DFT results

We ran GGA-PBE on CsCl-type LiMg and found that its Poisson's ratio ν_H in the Hill approximation is 0.229, its speed of sound (longitudinal, polycrystalline) is 6.127 km s⁻¹, its transverse elastic wave velocity in the polycrystal is 3.630 km s⁻¹ and its elastic-constant Debye temperature T_D is 439.4 K.